When BeThO3 (space group Pm-3m, no. 221) is calculated with r²SCANh, the calculated minimum vertical gap between the valence and conduction bands is 4.04 eV, the calculated SOC-corrected band gap is 3.89 eV, the ρ_calc is 10.00 g/cm³ and the energy relative to competing phases is 397 meV atom⁻¹.

When PbDyBi3Si3O13 (space group P63, no. 173) is calculated with hybrid DFT (HSE06) (remark: 4f levels left out), the calculated minimum vertical gap between the valence and conduction bands is 5.10 eV.

When PbThMo10Re2Se6S10 (space group P-1, no. 2) is calculated with hybrid DFT (HSE06), the calculated minimum vertical gap between the valence and conduction bands is 1.62 eV.

In experiments on SrLaAlO4 (tetragonal, I4/mmm), the density is 5.93 g/cm³. When SrLaAlO4 (space group P21/c) is calculated with hybrid DFT (HSE06), the calculated minimum vertical gap between the valence and conduction bands is 6.11 eV, the ρ_calc is 5.31 g/cm³ and the energy relative to competing phases is 23 meV atom⁻¹.